DFT results

Q: What does HSE06 give for L10 AuPd?
A: The calculated band gap E_g is 0.00 eV.

Task: estimate the DD-r2SCANH result for CaF6Pb [#148].
Answer: calculated band gap E_g 9.29 eV

Task: estimate the revM06 result for CaSiTeO6 [P-6c2] (+3% uniaxial strain along [0001]).
Answer: calculated band gap E_g 7.51 eV

Task: estimate the HSE06 result for Sc6Ga2N [Fm-3m].
Answer: calculated band gap E_g 0.00 eV